We ran r2SCAN meta-GGA on interstitial O near the SiO₂/Si₀.₇₅Ge₀.₂₅(001) interface, with the Si₀.₇₅Ge₀.₂₅ strained to Si (2.4 Å from interface 1 in a-SiO₂, bonded to 2 Si for q = 0 and to 2 Si for q = -2) (remark: one site in one model; one charge is only metastable; the defect moves or rebonds away from this site; its depth differs with its charge; the same calculation in HSE06 missed its lab check) and found that its (0/-1) charge transition level above the VBM of Si₀.₇₅Ge₀.₂₅ is -0.27 eV.
We ran TASK on a near-interfacial Ge_i defect in a heterostructure of HfO₂/SiO₂ on Si₀.₇₅Ge₀.₂₅(001) epitaxially strained to Si (2.3 Å into the amorphous SiO2 from interface 4, the lower (001) face of Si0.75Ge0.25 against SiO2, bonded to 3 O at charge +2, bonded to 1 H + 1 O + 1 Si at charge 0) (remark: one site in one model; one charge is only metastable; the defect moves or rebonds away from this site; the same calculation in HSE06 missed its lab check) and found that its (+2/0) charge transition level above the VBM of Si₀.₇₅Ge₀.₂₅ is -0.97 eV and its (+1/0) charge transition level above the VBM of Si₀.₇₅Ge₀.₂₅ is -1.42 eV.